Calculated properties

Crystal & System & Functional & Result \\
\hline
gaseous RuBr2(CO)⁻ & doublet, anion of: dibromo(carbonyl)ruthenium & ωB97X-D3(BJ) & central atom–ligand distance d(Ru–Br) 2.436 angstrom; Ru–C distance 1.755 angstrom; angle between two Ru–Br bonds 161 degrees; θ_Br-Ru-C 99 degrees \\
gaseous RuBr⁻ & quintet, anion of: ruthenium monobromide & ωB97X-D3(BJ) & Ru–Br distance 2.524 angstrom \\
gaseous RuBr(CO)3⁻ & singlet, anion of: bromotricarbonylruthenium & ωB97X-D3(BJ) & Ru–Br distance 2.530 angstrom; length of the shortest bond between central Ru and ligand C 1.825 angstrom; longest Ru–C distance from the central atom to a ligand 1.899 angstrom; smallest Br–Ru–C bond angle 94 degrees; widest angle at ruthenium between Ru–Br and Ru–C bonds 170 degrees; θ_min(C–Ru–C) 89 degrees \\
gaseous RuBr(CO)3 & name: bromotricarbonylruthenium & ωB97X-D3(BJ) & Ru–Br distance 2.479 angstrom; length of the shortest bond between central Ru and ligand C 1.883 angstrom; longest Ru–C distance from the central atom to a ligand 1.972 angstrom; smallest Br–Ru–C bond angle 87 degrees; widest angle at ruthenium between Ru–Br and Ru–C bonds 180 degrees; θ_min(C–Ru–C) 93 degrees \\
gaseous RuBr4 & name: ruthenium tetrabromide & ωB97X-D3(BJ) & central atom–ligand distance d(Ru–Br) 2.294 angstrom; angle between two Ru–Br bonds 109 degrees \\